amorphous indium-gallium oxide (3:1 In:Ga), O atom (neighbours Ga at 1.84 Å (which has 4 O), In at 2.17 Å (5 O), In at 2.25 Å (5 O), In at 2.42 Å (5 O); 3.09 Å from the defect) at an O vacancy (charge +1; the missing O was bonded to 4 In; nearest metals In at 2.0 Å, In at 2.2 Å, In at 2.3 Å, In at 3.0 Å and Ga at 3.2 Å) by HSE06 on r2SCAN geometries (remark: a learned potential made the glass; it may ionize in a larger cell; this form is never the stable one in HSE06) -> Ns↑ − Ns↓ in the atom's PAW sphere 0.010 electrons, p-electron spin moment of the atom within its PAW sphere 0.048 electrons
hafnium oxide (P4_2/nmc, No. 137), Ca on the Hf site by r2SCAN with HSE06 band edges (remark: the host's gap may be too narrow; the carriers probably lie mostly on the host's atoms) -> transition level ε(0/-2) measured from the VBM 1.24 eV, transition level ε(0/-2) measured down from the CBM 5.12 eV
gaseous SiF3(OPh), name: trifluoro(phenoxy)silane by ωB97M-V//ωB97X-D3(BJ) -> E(cation//cation) − E(cation//neutral) -0.38 eV
W(110) bearing 0.9 terrace Cl per nm², etch step *W + *Cl → WCl(g) (the W is an adatom, and takes Cl from the terrace), lateral cell area of 1.13 nm² by r2SCAN+rVV10 (remark: not checked against measurements) -> ΔE_rxn (to adsorbed products) 0.36 eV, reaction energy to the adsorbed product in its most stable configuration found 0.05 eV
4H-SiC(0001) with bilayer steps and hydrogen termination, band of the Si-H stretch of SiH bonded to three C (one mode per cell) at the reacting site before the step H* + H* → H2(g) (at an atom of a step's edge and the lower terrace's nearest (C-H and Si-H); with very narrow terraces), lateral cell size 2.6 nm² by PBEsol -> harmonic frequency ω 2095 1/cm
bare TiN(100), reaction H2 → H* + H* (with one H going to the surface's N), 1.16 nm² cell by rev-vdW-DF2//r2SCAN+rVV10 (remark: r2SCAN+rVV10 missed its lab check on barriers) -> activation barrier relative to the adsorbed state 0.89 eV, saddle-point energy relative to the isolated reactants 0.77 eV
isolated neutral Fe–Ru diatomic system, lowest state found, E_int/Vnn, with Vnn the nuclear repulsion energy by scalar-relativistic r2SCAN (remark: not checked against measurements) -> interatomic screening function at 2 Å separation -0.000292
Al7 B1 N8 (Cm, No. 8), Zn on the Al site, alloy with ordered site occupancy, 4b crystallographic site with 4 adjacent nitrogen atoms, 1.90 Å away on average by r2SCAN with HSE06 band edges (remark: a charge may not be stable; the host's gap may be too narrow; this method missed its lab check) -> transition level ε(+3/+2) measured from the VBM 0.13 eV, transition level ε(+3/+2) measured down from the CBM 4.96 eV
a regular Si-N bond near the interface of nitrided SiO2 on the polar faces of 4H-SiC, 0.3 Å into the amorphous SiO2 from interface 1, the Si face, (0001), of 4H-SiC against nitrided SiO2, total charge 0, reaction: Si-N + H2 → Si-H + H-N by r2SCAN+rVV10 (remark: one path at one site in one model; more than one step, with one saddle converged; not checked against measurements) -> transition-state energy, ETS, with the bare neutral site and H2 in the gas phase as the energy zero 2.37 eV
α-cristobalite SiO2(101) with 4.9 Q3 silanols (single Si-OH) per nm², reaction O-Zr(NMe2)3* → O-ZrH(NMe2)2* + MeN=CH2 (β-hydride elimination; following O-H* + Zr(NMe2)4 → O-Zr(NMe2)3* + HNMe2; the grafted Zr is bonded to one O and one OH of the surface), 1.63 nm² slab cell by r2SCAN+rVV10 (remark: not checked against measurements) -> reaction energy with products at infinite separation 2.41 eV, reaction energy to the separated products at the best site found 2.35 eV, reaction energy with products still adsorbed 1.36 eV, desorption energy of the gaseous product 1.05 eV
amorphous indium-zinc oxide (1:5 In:Zn), O atom (neighbours Zn at 1.99 Å (which has 4 O), Zn at 2.06 Å (5 O), In at 2.10 Å (5 O), In at 2.19 Å (4 O); 3.26 Å from the defect) at an O vacancy (charge +1; the missing O was bonded to 2 In and 2 Zn; nearest metals In at 2.0 Å, Zn at 2.1 Å, In at 2.5 Å, Zn at 2.6 Å and Zn at 3.4 Å) by r²SCAN (remark: a learned potential made the glass; it may ionize in a larger cell; this form is never the stable one in HSE06) -> Ns↑ − Ns↓ in the atom's PAW sphere 0.009 electrons, p-electron spin moment of the atom within its PAW sphere 0.051 electrons
gas-phase reaction Se(NEtMe)2 + H2O → Se(NEtMe)(OH) + HNEtMe by ωB97M-V//PBE0-D3(BJ) (remark: not checked against measurements) -> ΔH_rxn at 298 K 20.9 kJ mol⁻¹, reaction Gibbs energy, ΔrG, at T = 298 K and p = 1 bar 11 kJ mol⁻¹, reaction Gibbs energy, ΔrG, at T = 500 K and p = 1 bar 2 kJ mol⁻¹, reaction Gibbs energy, ΔrG, at T = 700 K and p = 1 bar -6 kJ mol⁻¹